Calculated properties

Q: What does the study of adsorption in HSE06+D4 (starting from r2SCAN's structures) give for a Li5TiP3(010) slab [Imm2] (slab: large)?
A: The E_ads of CO (HSE06+D4) is -0.38 eV.

Task: estimate the r2SCAN+rVV10 result for a NaPb2BiS4(10-1) slab [P2/m].
Answer: surface formation energy 0.34 J/m²